DFT results

Formula	Space group	Case	Method	Remark	E_surf with the bulk solid and H2 molecules as reference states [J m⁻²]
diamond-cubic Ge	Fd-3m, #227	(001) face, 8.5 Å film, hydrogen-capped	optB88-vdW	doubtful: it includes the strain energy of another functional's geometry	0.592